DFT results

compound & symmetry & case & theory & result \\
\hline
CrCuTe4 & P2/m & +1.5% biaxial strain in the (100) plane & r2SCAN & longest Cu bond length in the first coordination shell 2.582 Å; perpendicular strain ε$_⊥$ along the (100) normal -0.827 % \\
K$_4$Cu$_4$SeS$_3$ & No. 44 & -1.2% biaxial strain in the (010) plane & HSE06 & longest Cu bond length in the first coordination shell 2.397 Å; perpendicular strain ε$_⊥$ along the (010) normal 0.646 % \\